| Compound | Space group | Method | E$_{f}$ [eV/atom] |
|---|---|---|---|
| B$_{2}$Ca$_{3}$Ni$_{6}$Pd | R-3m, rhombohedral | r²SCAN | -0.41 |
| Cr$_{8}$Cu$_{3}$MgSe$_{16}$ | R3m, rhombohedral | r²SCAN | -0.78 |
| AsSSc | Pnma, orthorhombic | r²SCAN | -1.46 |
| Ca3YAu4 | Im-3m | r²SCAN | -0.84 |